Computed values

Ca2CuZn5 (No. 63)
functional: r2SCAN
shortest Cu–Zn bond length: 2.47 Å
Zn–Zn nearest-neighbor distance: 2.50 Å
shortest Ca–Zn bond length: 3.05 Å

BaZnAsF (P4/nmm)
functional: r2SCAN
Ba 5p electron count per atom (filled states): 6.0
band center ε_5p − E_VBM of occupied Ba states: -13.12 eV
Zn 3d electron count per atom (filled states): 10
band center ε_3d − E_VBM of occupied Zn states: -7.14 eV
As 4s electron count per atom (filled states): 1.8
band center ε_4s − E_VBM of occupied As states: -10.41 eV

Cs3BaSr2Cl9 (No. 164)
functional: r²SCAN+rVV10
hole eff. mass (ab plane): 3.1 m_e
hole effective mass along c: 4.4 m_e

Nb2VAuN (No. 123)
functional: r2SCAN
N(EF) with SOC: 0.83 per eV per atom

K2CuNbS4 (Fddd)
functional: r²SCAN with spin–orbit coupling
spin-orbit-induced spin splitting in the valence band: 0.00 meV
k-linear spin-splitting coefficient of the valence band: 0.00 eV Å
SOC-induced conduction-band spin splitting: 0.00 meV
conduction-band spin-splitting constant α: 0.00 eV Å

MoCr4Ru (No. 216)
functional: r2SCAN
cell volume per atom: 12.5 Å³/atom

Ti4NbFe (No. 12)
functional: r2SCAN
Ti 3d PDOS at EF (states/eV/Ti atom): 0.94
Nb 4d PDOS at EF (states/eV/Nb atom): 0.81
Fe 3d PDOS at EF (states/eV/Fe atom): 0.36

Au7P10I (P-31m)
functional: r2SCAN
electron effective mass: 0.43 m_e

Rb3AcBi2Se6 (No. 12)
functional: r²SCAN+rVV10
convex hull distance ΔE_hull: 3 meV atom⁻¹
atomisation energy per atom: 3.61 eV/atom
density: 5.76 g/cm^3
formation energy with SOC: -1.253 eV/atom

Ba2ZnAs2 (No. 36)
functional: r²SCAN+rVV10
B0: 36 GPa

AcPaNi2Si2 (No. 164)
functional: r2SCAN
enthalpy of formation: -0.70 eV/atom

Nb6RhGa (Pm-3)
functional: r2SCAN
density of states at the Fermi level: 1.08 per eV per atom

C8H10N4OS2 (No. 4)
functional: r²SCAN+rVV10
main component Vzz of the EFG tensor at O: -15.1 ×10²¹ V/m²
(Vxx − Vyy)/Vzz at the O site: 0.21
absolute value of eQV_zz/h at the oxygen nucleus: 9.34 MHz
highest O NQR frequency: 2.78 MHz

Cr5Te4Se4 (C2/m)
functional: r2SCAN
cell volume per atom: 22.9 Å³/atom

Dy2CoGa8 (No. 123)
functional: r2SCAN
L* value: 83
a*: 1
CIELAB b* (+ yellow, − blue): 1
CIELAB chroma C*: 2

NiIrGe2 (No. 31)
functional: r2SCAN
imaginary part of the interband dielectric function at 0.5 eV: 4.9
imaginary part of the interband dielectric function at 0.75 eV: 12
imaginary part of the interband dielectric function at 1 eV: 24
imaginary part of the interband dielectric function at 1.25 eV: 30
imaginary part of the interband dielectric function at 1.5 eV: 28
imaginary part of the interband dielectric function at 2 eV: 22